First-principles data

r2SCAN+D3(BJ) gives CaS<sub>2</sub>C<sub>2</sub>O<sub>6</sub>F<sub>6</sub> (R-3, No. 148) (+1.2% biaxial strain in the (0001) plane) a mean electron effective mass of 0.88 electron masses.
r2SCAN+D3(BJ) predicts that Mo<sub>3</sub>S<sub>4</sub>Se<sub>2</sub> (Cm, No. 8) (+1.5% biaxial strain in the (001) plane) (remark: doubtful) has a mean electron effective mass of 0.69 electron masses.